{"formula": "tetragonal Ca-Al compound CaAl4", "sg": "I4/mmm, #139", "case": "substitutional La impurity at the Ca site (La_Ca), 1 out of 9", "xc": "rVV10", "remark": "doubtful: it includes the strain energy of another functional's geometry", "substitution energy E_sub [eV]": -0.72}
{"formula": "AlB2-type magnesium diboride", "sg": "P6/mmm, #191", "case": "substitutional Br impurity at the B site (Br_B), 1 out of 48", "xc": "HSE06", "substitution energy E_sub [eV]": 2.68}
{"formula": "monoclinic Ca-Pt-Ga compound Ca3Pt2Ga9", "sg": "C2/m, #12", "case": "substitutional Mg impurity at the Ca site (Mg_Ca) (16-fold site), 1 out of 6", "xc": "r2SCAN", "substitution energy E_sub [eV]": 1.86}
{"formula": "tetragonal Mg-In-Sn compound Mg9In2Sn", "sg": "P4/mmm, #123", "case": "substitutional Ag impurity at the Mg site (Ag_Mg) (site 1 of 4), 1 out of 36", "xc": "r²SCAN+D3(BJ)", "substitution energy E_sub [eV]": 0.13}
{"formula": "hexagonal Sr-Au-Ag compound SrAu3Ag2", "sg": "P6/mmm, #191", "case": "substitutional Li impurity at the Au site (Li_Au), 1 out of 18", "xc": "r2SCAN", "substitution energy E_sub [eV]": -0.31}
{"formula": "HgO", "sg": "P3221", "case": "Fe substituting for Hg, 1 in 12", "xc": "r2SCAN", "remark": "doubtful: it includes the strain energy of another functional's geometry", "substitution energy E_sub [eV]": -1.42}
{"formula": "Fe3Ge", "sg": "Fm-3m", "case": "Ni substituting for Fe (next to 4 Fe and 4 Ge), 1 in 24", "xc": "r2SCAN", "substitution energy E_sub [eV]": -0.69}
{"formula": "SbScSeTe2", "case": "substitutional Br impurity at the Se site (Br_Se) in a sheet, 1 out of 4", "xc": "r2SCAN", "substitution energy E_sub [eV]": 0.52}
{"formula": "tetragonal Mo-Cu compound MoCu5", "sg": "P4/mmm, #123", "case": "substitutional Pd impurity at the Cu site (Pd_Cu) (site 2 of 3), 1 out of 45", "xc": "r2SCAN", "remark": "doubtful", "substitution energy E_sub [eV]": -0.21}
{"formula": "In4As3Sb", "sg": "P-4m2", "case": "Te substituting for As (site 2 of 2), 1 in 12", "xc": "HSE06", "remark": "doubtful: it includes the strain energy of another functional's geometry", "substitution energy E_sub [eV]": 0.48}
{"formula": "monoclinic boron carbide (B4C)", "sg": "Cm, #8", "case": "substitutional Ge impurity at the C site (Ge_C) (site 1 of 3), 1 out of 12", "xc": "vdW-DF-cx", "remark": "doubtful: it includes the strain energy of another functional's geometry", "substitution energy E_sub [eV]": 2.07}
{"formula": "orthorhombic ClH2LiO", "sg": "Pmma, #51", "case": "substitutional Br impurity at the Cl site (Br_Cl), 1 out of 8", "xc": "MS1", "remark": "doubtful: it includes the strain energy of another functional's geometry", "substitution energy E_sub [eV]": 0.48}
{"formula": "tetragonal Nb-Au compound Nb3Au2", "sg": "I4/mmm, #139", "case": "substitutional Cr impurity at the Nb site (Cr_Nb) (next to 5 Au and 9 Nb), 1 out of 15", "xc": "MACE-MPA-0 (machine-learned potential)", "substitution energy E_sub [eV]": 0.98}
{"formula": "BaZrAs2O8", "sg": "P-3", "case": "Ti substituting for As, 1 in 6", "xc": "r²SCAN+D3(BJ)", "substitution energy E_sub [eV]": -2.61}
{"formula": "In7GaAsSb7", "sg": "Cm", "case": "P substituting for Sb (site 1 of 7), 1 in 21", "xc": "HSE06", "substitution energy E_sub [eV]": -0.08}
{"formula": "monoclinic lithium gold phosphide (LiAuP2)", "sg": "Cc, #9", "case": "substitutional Cu impurity at the Au site (Cu_Au), 1 out of 10", "xc": "PET-OMat-S+D3(BJ) (machine-learned potential)", "substitution energy E_sub [eV]": 0.62}
{"formula": "Ruddlesden-Popper Ba2SnO4", "sg": "I4/mmm", "case": "Si substituting for O (next to 1 Sn), 1 in 20", "xc": "MACE-MPA-0 (machine-learned potential)", "substitution energy E_sub [eV]": 7.09}
{"formula": "monoclinic Cd3MgS3Se", "sg": "Pm, #6", "case": "substitutional I impurity at the S site (I_S) (site 3 of 3), 1 out of 12", "xc": "r2SCAN", "substitution energy E_sub [eV]": 1.75}
{"formula": "Ruddlesden–Popper O7Sr3Ti2", "case": "substitutional H impurity at the O site (H_O) (site 2 of 3), 1 out of 14", "xc": "PBEsol", "remark": "doubtful: the cell isn't fully relaxed", "substitution energy E_sub [eV]": 4.46}
{"formula": "YbAgBi", "sg": "P63mc", "case": "Pb substituting for Bi, 1 in 12", "xc": "PBEsol", "substitution energy E_sub [eV]": 0.20}
{"formula": "stannite CZGSe", "case": "substitutional Sn impurity at the Se site (Sn_Se), 1 out of 16", "xc": "HSE06", "remark": "doubtful: it includes the strain energy of another functional's geometry", "substitution energy E_sub [eV]": 2.62}
{"formula": "orthorhombic barium bismuth oxide (Ba2Bi2O7)", "sg": "Imma, #74", "case": "substitutional As impurity at the Bi site (As_Bi) (site 1 of 2), 1 out of 8", "xc": "PBEsol", "substitution energy E_sub [eV]": -0.80}
{"formula": "orthorhombic Ag2HgS2SnTe2", "sg": "Fmm2, #42", "case": "substitutional Cd impurity at the Ag site (Cd_Ag), 1 out of 8", "xc": "r²SCAN+rVV10", "substitution energy E_sub [eV]": -0.42}
{"formula": "cubic Ti-Ni-Al compound Ti6Ni7Al16", "sg": "Fm-3m, #225", "case": "substitutional Si impurity at the Al site (Si_Al) (12-fold site), 1 out of 16", "xc": "LDA", "remark": "doubtful: it includes the strain energy of another functional's geometry", "substitution energy E_sub [eV]": -0.55}
{"formula": "MgBeSi2As4", "sg": "I-4", "case": "Sb substituting for Si (site 2 of 2), 1 in 16", "xc": "r2SCAN", "remark": "doubtful", "substitution energy E_sub [eV]": 1.37}
{"formula": "chalcopyrite ZGP", "sg": "I-42d, #122", "case": "substitutional Ir impurity at the Zn site (Ir_Zn), 1 out of 8", "xc": "r2SCAN", "remark": "doubtful", "substitution energy E_sub [eV]": 0.97}
{"formula": "cubic Pd-Cu-In compound PdCu4In", "sg": "F-43m, #216", "case": "substitutional Zn impurity at the Cu site (Zn_Cu), 1 out of 16", "xc": "r2SCAN", "substitution energy E_sub [eV]": -0.33}
{"formula": "InGaS3", "sg": "P61", "case": "Pb substituting for In, 1 in 6", "xc": "MACE-MPA-0 (machine-learned potential)", "substitution energy E_sub [eV]": 1.04}
{"formula": "orthorhombic InN4PZn2", "sg": "Pmn21, #31", "case": "substitutional Cd impurity at the In site (Cd_In), 1 out of 4", "xc": "PBEsol", "substitution energy E_sub [eV]": 1.78}
{"formula": "Bi2Fe4O9", "sg": "Pbam", "case": "N substituting for O (site 3 of 4), 1 in 18", "xc": "HSE06", "remark": "not the ground state", "substitution energy E_sub [eV]": 5.50}
{"formula": "thortveitite-type indium germanate", "case": "substitutional Zr impurity at the In site (Zr_In), 1 out of 6", "xc": "PBEsol", "substitution energy E_sub [eV]": -4.35}
{"formula": "Cs3RbK2Bi2", "sg": "P3m1", "case": "Ba substituting for Rb, 1 in 4", "xc": "r2SCAN", "substitution energy E_sub [eV]": -0.14}